DFT results

rocksalt ScN [Fm-3m, No. 225], uniaxial [110] strain of -3.6% by DFT (PBEsol) → density of states within about 0.2 eV of the Fermi level 0.034 states/eV per atom, energy relative to the unstrained cell 19.22 meV/atom, uniaxial stress, positive in tension -15.65 GPa
Cs2Sn2Cl3Br3 [P4mm], -0.8% uniaxial strain along [100] by SevenNet-l3i5 (machine-learned potential) → volume 38.1 Å³ per atom
Sn2Si3Ge5 [Imm2] by vdW-DF-cx → calculated band gap 0.15 eV
SnMoSe4 [P2/m, No. 10] by MACE-MPA-0 (machine-learned potential) (remark: doubtful: it includes the strain energy of another functional's geometry) → formation energy -0.30 eV per atom
TiMoRu3Co3 [P4mm, No. 99], at 6 GPa by r2SCAN meta-GGA → density of states within about 0.2 eV of the Fermi level 1.058 states/eV per atom
L10 NiCu [P4/mmm] by SCAN → mean Fermi velocity 3.255 10⁵ m/s
TaTi2VSi4 [Pmm2, No. 25], at 4 GPa by optB88-vdW → volume 14.4 Å³ per atom
Cs2Au2Br5Cl [Fmm2, No. 42] by DFT (PBEsol) (remark: doubtful: it includes the strain energy of another functional's geometry) → formation energy -1.02 eV per atom
Co2PdGe [Fm-3m, No. 225], in the Co2NiGe lattice by r2SCAN meta-GGA → density of states within about 0.2 eV of the Fermi level 0.787 states/eV per atom, mean Fermi velocity 3.673 10⁵ m/s, spin polarisation near the Fermi level -56.48 %, largest spin moment on one atom 1.378 μB
HfTiSi2 [P21/m], -1% uniaxial strain along [010] by DFT (PBE) → volume 16.0 Å³ per atom
GaTe, sheet by HSE06@PBE → electron affinity 3.48 eV
ordered Ga1.5Al0.5O3 [Cm, No. 8], ε_biax = +0.5% in the (100) plane by PBE+SOC → hole mass (harmonic mean over directions) 3.572 m_e
AlB2-type HoB2, ε_biax = -1% in the (0001) plane by DFT-LDA (remark: doubtful) → density of states within about 0.2 eV of the Fermi level 4.314 states/eV per atom, spin polarisation near the Fermi level -92.75 %
Os [P63/mmc], +1% uniaxial strain along [11-20] by DFT (PBEsol) (remark: without LO-TO splitting) → highest zone-center phonon 222 cm⁻¹
ordered Mg0.5Zn0.5O [P4/mmm, No. 123], ε_biax = +0.75% in the (001) plane by DFT (PBEsol) (remark: without LO-TO splitting) → highest zone-center phonon 507 cm⁻¹
NbWAl10 [P312], +2% biaxial strain in the (0001) plane by MACE-MPA-0 (machine-learned potential) → volume 15.9 Å³ per atom